Computed values

K3Na3B2S6 (space group P-1), Sb_S (site 2 of 3), 1 in 12 / PBEsol / net spin magnetic moment per cell: 1 μB / largest on-site spin moment: 0.287 μB
ZnCdGe2P4 (space group I-4) / PBEsol / max. Γ phonon freq. (computed cell): 388.6 1/cm / mixing energy relative to CdGeP2 and ZnGeP2 in the I-42d structure: 9.246 meV atom⁻¹
ScZnGaO4 (space group R3m), neutral O vacancy (next to 3 Sc and 1 Zn), 28-atom cell, from the pure elements / LDA / defect formation enthalpy ΔHf: 5.83 eV
HfSnO4, (010) surface slab, about 7 Å thick ({100} on the underlying tetragonal axes), with S for the outermost O / HSE06@PBE / theoretical electronic band gap: 2.24 eV
LiAgSe (space group P2_1) / PET-OMat-S (machine-learned potential) / G_Hill: 7.79 GPa / Young's modulus (Voigt–Reuss–Hill average): 21.73 GPa / νH: 0.395 / longitudinal wave velocity of the polycrystalline aggregate: 2.837 km s⁻¹ / transverse wave speed cT in a polycrystalline solid: 1.181 km s⁻¹ / θD from elastic constants: 148.5 K
ordered GaSb0.25P0.75 (space group P-43m) / PBE / bulk modulus B: 65 GPa
Na3Ba2SrP3 (space group Amm2) / PBE (remark: doubtful: it includes the strain energy of another functional's geometry) / mixing energy relative to NaSrP and NaBaP in the P-62m structure: 2.497 meV atom⁻¹
HfSiO4 (space group I41/amd), (110) surface, 4.6 Å film / PBEsol (remark: doubtful: it includes the strain energy of another functional's geometry) / surface energy γ: 1.50 J/m2